1. tetragonal Hf4MoPd3 (space group P4/mmm), neutral Mo on the Hf site (8-fold site), calculated in a cell of 32 atoms: GGA-PBEsol density of states within about 0.4 eV of the Fermi level 0.861 states/eV per atom
2. tetragonal Sc2HfIn3 (space group P4/mmm): HSE density of states within about 0.4 eV of the Fermi level 0.614 states/eV per atom
3. monoclinic FePdSb4(010) surface (space group P21/c), t_film = 12.7 Å: MACE-MPA-0 (machine-learned potential) (remark: doubtful: the cells may differ in a second way, such as a distortion that only some of them made, so their differences needn't come from the stated change) surface energy 0.4 J/m2
4. SrAuBi2, (100) film, about 7 Å thick (on the ordered crystal's own axes), with Eu for the outermost Sr: HSE computed band gap 0.0 eV